{"compound": "In3GaSe3S", "space_group": "P3m1, #156", "system": "-3% (0001) biaxial strain", "method": "PBE+D3", "harmonic average of the effective mass of holes over crystal directions [m_e]": 0.279}
{"compound": "Cs2LiInCl6", "space_group": "P4/mmm, #123", "method": "DFT (PBE)", "harmonic average of the effective mass of holes over crystal directions [m_e]": 1.855}
{"compound": "Ge3N4", "space_group": "P31c", "system": "-1% biaxial strain in the (0001) plane", "method": "DFT (LDA)", "harmonic average of the effective mass of holes over crystal directions [m_e]": 1.426}
{"compound": "Cu6Hg3As4S12", "space_group": "R3, #146", "system": "uniaxial strain ∥ [0001]: +1.5%", "method": "DFT (r2SCAN)", "harmonic average of the effective mass of holes over crystal directions [m_e]": 0.292}
{"compound": "YLuSi2O7", "space_group": "C2", "system": "-0.8% uniaxial strain along [001]", "method": "DFT (PBE)", "remark": "doubtful", "harmonic average of the effective mass of holes over crystal directions [m_e]": 2.485}
{"compound": "cadmium metagermanate (CdGeO3)", "space_group": "R-3c, #167", "method": "WC", "harmonic average of the effective mass of holes over crystal directions [m_e]": 1.938}
{"compound": "TiSiC2", "space_group": "P3m1, #156", "system": "-1% (0001) biaxial strain", "method": "DFT (r2SCAN)", "harmonic average of the effective mass of holes over crystal directions [m_e]": 0.671, "strain energy per atom [meV per atom]": 3.457, "avg. in-plane stress (+ = tension) [GPa]": -4.235}
{"compound": "Zr2SSe3", "system": "sheet", "method": "DFT (r2SCAN)", "harmonic average of the effective mass of holes over crystal directions [m_e]": 0.214}